First-principles data

Al(CH₂CHCH₂)(N(CH₃)₂)2 adsorbed on the mixed Al/Rh termination of RhAl(110) | optB88-vdW//rev-vdW-DF2 (remark: the same calculation in rev-vdW-DF2 missed its lab check) | Ead (negative = bound): -3.28 eV | formation energy referenced to solid Al and gas-phase CH₄, NH₃ and H₂: 3.05 eV
clean Si(001)-2×1 with a single Ga atom at the nearest non-bonded equivalent surface site, reaction Si2H6(g) → Si2H5* + H* (dissociative adsorption) at the two atoms of one dimer (bare Si and bare Si), surface cell area 2.36 nm² | rev-vdW-DF2//r²SCAN+rVV10 (remark: r2SCAN+rVV10 missed its lab check on barriers) | activation barrier relative to the adsorbed state: 0.25 eV | saddle-point energy relative to the separated reactants: -0.30 eV | reverse barrier: 2.03 eV | overall reaction barrier, maximum energy rise from any state to a subsequent state: 0.25 eV
an isolated pair of neutral Al and Fe atoms, lowest electronic state found, head-on collision, by centre-of-mass energy | scalar-relativistic PBE0 (remark: not checked against measurements) | turning-point distance for a collision energy of 1000 eV: 0.4381 Å | turning-point distance for a collision energy of 3000 eV: 0.2896 Å
the reactant complex of the gas-phase protolysis TiF4 + (CH3)3CNH2 → Ti((CH3)3CNH)F3 + HF, singlet | PBE0-D3(BJ)//ωB97X-D3(BJ) (remark: not checked against measurements) | enthalpy change from the free reactants at 298 K: -81.0 kJ mol⁻¹
gaseous Pd(OH)2, name: dihydroxopalladium | ωB97X-D3(BJ) | zero-point vibrational energy (ZPVE): 0.707 eV | lowest harmonic vibrational frequency: 107 cm-1 | highest harmonic frequency: 3873 cm-1
Mo(110), with half a layer of O in threefold hollows (2×1), Ru atom (in C8H10O2Ru; bonded to 6 C, and to O and 2 Mo of the surface) of reacted tricarbonyl(2,3-dimethylbutadiene)ruthenium (split into C8H10O2Ru (on Mo and O) and CO (on Mo)), coverage 0.89 per nm² | RPBE ΔSCF on r²SCAN+rVV10 geometries (remark: not checked against measurements; other products may be lower; less sure for a transition metal in a compound) | core-level Ru 3d5/2 binding-energy shift (relative to Ru bonded to 7 C in gaseous Ru(dmbd)(CO)3, after adding the adsorbate-free surface's work function): -1.72 eV
gaseous Mo(NtBu)2(OH), name: bis(tert-butylimido)(hydroxo)molybdenum | r²SCAN-D4//ωB97X-D3(BJ) (remark: not checked against measurements) | vertical ionization energy: 7.36 eV | adiabatic ionization energy: 6.86 eV | VEA: 0.93 eV | EA_ad: 1.15 eV | vertical detachment energy (VDE) of the anion: 1.15 eV
single Ru atom adsorbed on clean TaC(100), adsorption only, no surface reaction | PBEsol (remark: the same calculation in r2SCAN+rVV10 missed its lab check) | energy required to remove the adatom from the surface to vacuum as a free atom: 5.66 eV
Si₂ adsorbed on IrAl(110) exposing both Al and Ir atoms | r²SCAN+rVV10//rev-vdW-DF2 (remark: the same calculation in rev-vdW-DF2 missed its lab check) | reaction energy of formation from gaseous SiH₄ and gaseous H₂: -1.02 eV
monoclinic ZrO2 (P21/c), B on Zr's site, charge -1, B relaxed off the site, like an interstitial beside a vacancy, no free-carrier scattering, 1e20 defects/cm³ | r²SCAN + T-matrix and Boltzmann transport (remark: this method missed its lab check on dopants that give free carriers; the defect's scattering is probably a little low; the host's anharmonic force constants fit less well than usual) | mean phonon scattering rate at 1.5 THz due solely to defect-induced IFC changes: 9.0 ns⁻¹ | mean phonon scattering rate at 2 THz due solely to defect-induced IFC changes: 36 ns⁻¹ | mean phonon scattering rate at 3 THz due solely to defect-induced IFC changes: 150 ns⁻¹ | mean phonon scattering rate at 4 THz due solely to defect-induced IFC changes: 150 ns⁻¹ | mean phonon scattering rate at 6 THz due solely to defect-induced IFC changes: 170 ns⁻¹ | mean phonon scattering rate at 8 THz due solely to defect-induced IFC changes: 200 ns⁻¹
P substituting for Ru at the coincidence interface of RuAl(110) with Si-terminated 3C-SiC(111), one solute atom per 1.64 nm², matched at 13:20 surface cells, rotated by 16.1°, SiC strained by 0.8% and -1.3% | RPBE (remark: the same calculation in r2SCAN missed its lab check; an idealized interface, with no sites tried inside the SiC) | Rice-Wang change in work of separation per solute atom, solute on the RuAl fracture surface (negative if embrittling): -0.99 eV
Ta(NtBu)(NMe2)3 adsorbed on hydroxylated α-Al2O3(0001), with 15.3 bridging OH per nm², coverage 0.73 per nm², intact | r²SCAN+rVV10 | surface deformation energy: 0.30 eV | deformation energy of the adsorbate: 0.96 eV | interaction energy between the distorted adsorbate and distorted surface: -2.38 eV | nonlocal vdW term of the adsorption energy: -0.98 eV